Calculated properties

crystal, system, theory, remark, depth of the incident particle at 0.2 fs [angstrom], depth of the incident particle at 1.5 fs [angstrom], depth of the incident particle at 2.8 fs [angstrom], depth of the incident particle at 4.1 fs [angstrom], depth of the incident particle at 5.4 fs [angstrom], depth of the incident particle at 6.4 fs [angstrom]
clean Si(100)-p(2×2) with buckled dimers, "one impact of a neutral 12 eV H atom, incident along the normal, aimed at a point 0.1 Å from the middle of the widest gap between the top atoms, on a line that passes 2.00 Å from Si 1.4 Å below the top and 0.10 Å from Si 2.7 Å below the top, slab at 0 K, depths below the host's highest atom, negative above it", r2SCAN molecular dynamics, "one trajectory, not a mean", -0.86, -0.23, 0.40, 1.03, 1.65, 1.86